First-principles data

crystal  space group  functional  remark  bulk over shear modulus  longitudinal sound speed [km/s]  transverse sound speed [km/s]  mean sound speed [km/s]  Debye temperature [K]  minimum lattice thermal conductivity [W/(m K)]
LaCo6As4  P-6m2  DFT-r2SCAN  metallic, and in good metals electrons carry most of the heat  1.37  4.92  2.99  3.31  408  1.0
V6MoFe5  Immm  DFT-r2SCAN  metallic, and in good metals electrons carry most of the heat  1.29  5.79  3.57  3.94  500  1.3
Ba3Sr9Al4O16F4  P422, no. 89  DFT-r2SCAN  -  1.62  5.93  3.45  3.83  465  1.2
EuAl2Ge  Pnma  DFT-r2SCAN  metallic, and in good metals electrons carry most of the heat  1.26  4.80  2.98  3.28  351  0.77
SmEr3S6  P2_1/m, no. 11  DFT-r2SCAN  -  2.10  4.62  2.49  2.78  292  0.66
CaLaAgFeO6  Pc, no. 7  r2SCAN+U  -  2.25  5.32  2.81  3.14  400  1.1
Ca2TeO5  C2/c, no. 15  DFT-r2SCAN  -  1.87  6.76  3.78  4.21  529  1.4
Ti2Ni3CuAl2  P3m1  DFT-r2SCAN  metallic, and in good metals electrons carry most of the heat  2.11  6.61  3.56  3.97  500  1.4
LiGaSi2O6 clinopyroxene  C2/c, no. 15  DFT-r2SCAN  -  1.86  7.73  4.33  4.82  662  1.9
HfZrFe2  P4/mmm, no. 123  DFT-r2SCAN  metallic, and in good metals electrons carry most of the heat  1.99  4.82  2.64  2.95  350  0.89
Hf5Pd3  P4/mmm  DFT-r2SCAN  metallic, and in good metals electrons carry most of the heat  2.76  3.99  1.97  2.21  246  0.62
SrAg2SiS4  I222, no. 23  DFT-r2SCAN  -  2.62  4.22  2.13  2.38  253  0.60